Calculated properties

[r²SCAN] amorphous InGaZnO4 (a-InGaZnO4), O atom (bonded to 1 In, 1 Ga and 1 Zn at 1.84 to 2.16 Å), pristine, quenched model 3 (remark: such values missed their lab check; a learned potential made the glass): ¹⁷O quadrupolar coupling constant C_Q = 5.49 MHz, EFG asymmetry parameter η = 0.71